Calculated properties

[CCSD(T)//ωB97X-D3(BJ)] gas-phase dissociative electron attachment e⁻ + LaCl2(OMe) → LaCl(OMe) + Cl⁻ (remark: not checked against measurements): thermochemical threshold energy at 0 K = 1.75 eV
[PBE0-D3(BJ)//ωB97X-D3(BJ)] the gas-phase dissociative ionization e⁻ + PdH → Pd⁺ + H + 2 e⁻ (remark: not checked against measurements; includes a large, rough spin-orbit shift): thermochemical threshold energy at 0 K = 10.59 eV
[PBE0-D3(BJ)//ωB97X-D3(BJ)] the gas-phase dissociative ionization e⁻ + InBr3(SMe2) → InBr3 + Me2S⁺ + 2 e⁻ (remark: not checked against measurements): thermochemical threshold energy at 0 K = 9.57 eV
[ωB97M-V//ωB97X-D3(BJ)] gas-phase dissociative ionization e⁻ + WF6(PMe3) → WF6⁺ + PMe3 + 2 e⁻ (remark: not checked against measurements): thermochemical threshold energy at 0 K = 14.42 eV
[CCSD(T)//ωB97X-D3(BJ)] the gas-phase dissociative electron attachment e⁻ + GaMe2(OMe) → GaMe2⁻ + OCH3 (remark: not checked against measurements): thermochemical threshold energy at 0 K = 3.17 eV
[r2SCAN-D4//ωB97X-D3(BJ)] gas-phase ion-pair formation e⁻ + In(OiPr)3 → In(OiPr)2⁻ + OiPr⁺ (rearranged) + e⁻ (remark: not checked against measurements): thermochemical threshold energy at 0 K = 6.06 eV
[CCSD(T)//ωB97X-D3(BJ)] ion-pair production in the gas phase (e + SnCl₂(OH) → SnCl(OH)⁺ + Cl⁻ + e) (remark: not checked against measurements): thermochemical threshold energy at 0 K = 8.02 eV
[B2GP-PLYP-D3(BJ)//ωB97X-D3(BJ)] the gas-phase dissociative electron attachment e⁻ + ReOCl3 → ReOCl2⁻ + Cl (remark: not checked against measurements): thermochemical threshold energy at 0 K = 1.20 eV
[ωB97M-V//ωB97X-D3(BJ)] the gas-phase dissociative ionization e⁻ + Hf(OMe)3(SMe) → Hf(OMe)2(SMe) + OCH3⁺ (rearranged) + 2 e⁻ (remark: not checked against measurements): thermochemical threshold energy at 0 K = 12.37 eV
[ωB97M-V//ωB97X-D3(BJ)] the gas-phase dissociative electron attachment e⁻ + HfCl3(NHtBu) → HfCl3 + NHtBu⁻ (remark: not checked against measurements): thermochemical threshold energy at 0 K = 3.83 eV
[r2SCAN-D4//ωB97X-D3(BJ)] gas-phase dissociative electron attachment e⁻ + ZnMe(O2CH) → ZnMe + O2CH⁻ (remark: not checked against measurements): thermochemical threshold energy at 0 K = 1.11 eV
[r2SCAN-D4//ωB97X-D3(BJ)] electron-attachment-induced H₂O loss from gas-phase HfF₄(OH₂) giving HfF₄⁻ (remark: not checked against measurements): thermochemical threshold energy at 0 K = 0.31 eV
[ωB97M-V//ωB97X-D3(BJ)] gas-phase dissociative electron attachment e⁻ + Ni(EtCp)H → NiH⁻ + EtCp (remark: not checked against measurements; a ground state's spin is unsure): thermochemical threshold energy at 0 K = 2.32 eV
[ωB97M-V//ωB97X-D3(BJ)] gas-phase ion-pair formation e⁻ + Si(O)HMe → Si(O)Me⁺ + H⁻ + e⁻ (remark: not checked against measurements): thermochemical threshold energy at 0 K = 10.91 eV
[ωB97M-V//ωB97X-D3(BJ)] gas-phase dissociative ionization e⁻ + Zn(OiPr) → Zn + OiPr⁺ (rearranged) + 2 e⁻ (remark: not checked against measurements): thermochemical threshold energy at 0 K = 6.76 eV
[ωB97M-V//ωB97X-D3(BJ)] gas-phase dissociative ionization e⁻ + CHF=CF → CHF + CF⁺ + 2 e⁻, parent molecule: 1,2-difluorovinyl radical (remark: not checked against measurements): thermochemical threshold energy at 0 K = 13.44 eV